{"compound": "interfacial Si dangling bond (O₂Si back-bonds) at the Si(111)/SiO2 interface", "system": "1.4 Å into the amorphous SiO2 from interface 1, total charge +1, reaction: Si-H → bare Si + H in a nearby bond", "method": "HSE06 + transition-state theory with a kT/h prefactor", "remark": "one path at one site in one model; this method missed its lab check", "base-10 logarithm of the reverse rate constant (s⁻¹) including zero-point energy at 125 °C": 8.2, "base-10 logarithm of the reverse rate constant (s⁻¹) including zero-point energy at 400 °C": 10.3}
{"compound": "amorphous phase of In-Ga-Zn-O with 3:2:1 cation stoichiometry", "system": "O atom (bonded to 2 In and 2 Ga; 2.75 Å from the defect) at an O vacancy (charge 0; the missing O was bonded to 1 In and 2 Ga; nearest metals Ga at 1.5 Å, In at 1.9 Å, Ga at 2.2 Å, Ga at 3.4 Å and Ga at 3.5 Å)", "method": "DFT-r2SCAN", "remark": "such values missed their lab check; a learned potential made the glass", "electric quadrupole coupling constant C_Q of the O-17 nucleus [MHz]": 3.22, "EFG asymmetry parameter η": 0.39}